We ran LAK on tetragonal ordered AlSb0.6As0.4 (I-4m2) and found that its me* is 0.18 m_0.
We ran PBEsol on Ruddlesden-Popper distrontium stannate (I4/mmm) (+1.6% biaxial strain in the (110) plane, other dimensions held) and found that its me* is 0.34 m_0.
We ran PBE+D3(BJ) on trigonal ordered HfS1.5Se0.5 (P3m1) and found that its me* is 0.54 m_0.
When cubic zirconium(IV) oxide (Fm-3m) (at 9 GPa) is calculated with PBE, the me* is 0.77 m_0.
We ran r²SCAN on paraelectric lithium metatantalate (at 12 GPa) and found that its me* is 0.68 m_0.
We ran PBEsol on LiBiHf2O6 (Fm-3m) (remark: doubtful) and found that its me* is 0.25 m_0.
We ran PBE+D3(BJ) on monoclinic AlB5N3P3 (C2) and found that its me* is 0.53 m_0.
We ran LDA on orthorhombic stannous selenide (Cmcm) (on the lattice of PbSe) and found that its me* is 0.11 m_0.
We ran PBEsol on rhombohedral LaSbSc2O6 (R32) (at 4 GPa) and found that its me* is 0.43 m_0.
We ran SCAN on HfZrGe2O8 (Amm2) and found that its me* is 0.29 m_0.
When monoclinic Cd3ZnS3Se (Pm) is calculated with r²SCAN, the me* is 0.15 m_0.
When K3NaTe2O6 (P-3) is calculated with PBE+D3(BJ), the me* is 1.19 m_0.
We ran rVV10 on WMoTe4 (Pmmn) (+1.5% uniaxial strain along [001], other dimensions held) (remark: doubtful) and found that its me* is 0.59 m_0.
We ran r²SCAN on triclinic MgZrS3 (P1) and found that its me* is 0.64 m_0.
We ran TPSS on monoclinic BST 50/50 (Pm) and found that its me* is 0.65 m_0.
When Mo4SSe7 (Pm) is calculated with r2SCAN+D3(BJ) (remark: doubtful), the me* is 0.64 m_0.
When orthorhombic Pb2YInSe5 (Cmc21) is calculated with PBEsol, the me* is 0.26 m_0.
We ran PBE+U on Cd2SeSO8 (Amm2) and found that its me* is 0.42 m_0.
We ran r²SCAN on NaFeSn2O6 (C2/c) (+0.8% biaxial strain in the (001) plane) (remark: not the ground state) and found that its me* is 2.12 m_0.
We ran PBEsol on rhombohedral K4BiPCl12 (R-3m) and found that its me* is 1.32 m_0.
We ran PBEsol on monoclinic NaLaScNbO6 (C2/m) (+2% uniaxial strain along [100]) (remark: doubtful) and found that its me* is 0.83 m_0.
When monoclinic Y2GeSiO7 (Cm) is calculated with r²SCAN, the me* is 0.48 m_0.
We ran AM05 on tetragonal Rb2HgF4 (I4/mmm) (at 2 GPa) and found that its me* is 0.60 m_0.
We ran PBE on monoclinic MgZn2O3 (Cm) (+1.6% uniaxial strain along [100]) (remark: doubtful: the differences between the cells may be largely numerical noise or rounding) and found that its me* is 0.23 m_0.